Simulation summary

Compound  System  Theory  Remark  ΔE_vac (P+ surface minus P− surface) [eV]
a free-standing (111) film of 2 cation layers cut from polar orthorhombic (Pca21) Hf0.5Zr0.5O2  polar axis c, Hf and Zr in alternate planes, with 4 H2O taken up on each face and 1 × (H⁺ taken off on the positive face and H⁺ added on the negative face) per 45 Å² cell  PBEsol on r2SCAN+rVV10 geometries  not checked against measurements; some molecules are loosely bound and turn easily; sensitive to the arrangement of H  0.73
vacuum-separated HfO₂ (101) slab containing 8 cation planes and constructed from the non-centrosymmetric orthorhombic structure (space group Pca2_1)  polar c direction, ε∥ = +1.5% (biaxial), both faces bare  LDA on r2SCAN+rVV10 geometries  not checked against measurements; it may have no barrier to the lower form; only metastable  -1.48
a free-standing (111) film of 5 cation layers cut from polar orthorhombic (Pca21) ZrO2  polar axis c, with 1 HCl taken up on each face per 46 Å² cell  r2SCAN on r2SCAN+rVV10 geometries  not checked against measurements; it may have no barrier to the lower form; sensitive to the arrangement of H; only metastable  -1.35